DFT results

Task: estimate the LDA result for AlBPN in I212121.
Answer: alloy formation enthalpy from the P-4m2 parent compounds AlBN2 and AlBP2 197.6 meV per atom